crystal  symmetry  theory  result  experiment
Hg2As3I  C2/c  r²SCAN+rVV10  crystal density 7.80 g/cc; ΔE vs. competing phases -20 meV per atom; cohesive energy per atom 2.15 eV per atom  -
BaMnO2  P2_1/c  r²SCAN+U  crystal density 5.58 g/cc; ΔE vs. competing phases 84 meV per atom  -
CrVO4-type AlPO4  -  r2SCAN meta-GGA  crystal density 3.49 g/cc; ΔE vs. competing phases 55 meV per atom; cohesive energy per atom 5.86 eV per atom  AlPO4 (rhombohedral): density 2.56 g/cm³ (298 K)
SrSnS2  P21/c  r²SCAN+rVV10  crystal density 4.32 g/cc; ΔE vs. competing phases -7 meV per atom; cohesive energy per atom 4.40 eV per atom  -
KTi2ICl4  C2/m  r²SCAN+U  crystal density 2.84 g/cc; ΔE vs. competing phases 80 meV per atom  -
AgRuO3  Pnma  r2SCAN meta-GGA  crystal density 7.68 g/cc; cohesive energy per atom 4.25 eV per atom; DOS(EF) 0.09 per eV per atom  -
KAlAs2S5  C2  r²SCAN+rVV10  crystal density 2.63 g/cc; ΔE vs. competing phases 29 meV per atom; cohesive energy per atom 3.66 eV per atom  -
SrMo2O4  Cmcm  r²SCAN+U  crystal density 6.41 g/cc; ΔE vs. competing phases 45 meV per atom  -